{"compound": "BaZnO2 (barium zincate)", "space_group": "Pna21, No. 33", "system": "(100) surface, 9.5 Å thin film", "method": "r2SCAN+D3(BJ)", "electron affinity χ [eV]": 0.73}
{"compound": "AlSc2Y2N5 (100)", "space_group": "C2/m, No. 12", "system": "18.8 Å thin film", "method": "HSE12s", "electron affinity χ [eV]": 2.65}
{"compound": "BaHOBr (010)", "space_group": "Pnma, No. 62", "system": "10.8 Å thin film", "method": "PBEsol+D3", "electron affinity χ [eV]": 1.54}
{"compound": "AlInAsSb (100)", "space_group": "Pmn21, No. 31", "system": "19.5 Å thin film", "method": "SG4", "electron affinity χ [eV]": 3.88}
{"compound": "Al3InAs3Sb (010)", "space_group": "Cm, No. 8", "system": "8.3 Å thin film", "method": "r2SCAN+D3(BJ)", "electron affinity χ [eV]": 4.03}
{"compound": "ZnCd3S3Se (010)", "space_group": "Cm, No. 8", "system": "8.1 Å thin film", "method": "DFT (PBEsol)", "electron affinity χ [eV]": 4.14}
{"compound": "CuAlTe2 (copper aluminum ditelluride)", "system": "point defect V_Te⁰ (site 1 of 2) in a sheet, simulation box of 36 atoms", "method": "HSE06 hybrid DFT", "electron affinity χ [eV]": 3.39}
{"compound": "VAg2KO4 (100)", "space_group": "I-42m, No. 121", "system": "8.7 Å thin film", "method": "DFT-LDA", "electron affinity χ [eV]": 4.63}
{"compound": "Zn3S2Te", "space_group": "Imm2", "system": "(100) surface, 9.9 Å film", "method": "DFT (PBEsol)", "electron affinity χ [eV]": 3.55}
{"compound": "W2S3Te", "space_group": "P2/m, No. 10", "system": "two-dimensional structure, 1 layer thick", "method": "HSE06+D3", "remark": "doubtful", "electron affinity χ [eV]": 3.05}
{"compound": "AlSiO3", "space_group": "P-31m", "system": "(10-10) surface, 16.4 Å film", "method": "vdW-DF3-opt2", "electron affinity χ [eV]": 2.50}
{"compound": "Cs2LuAgF6", "space_group": "Fm-3m", "system": "(110) surface, 12.9 Å film", "method": "WC", "electron affinity χ [eV]": 3.08}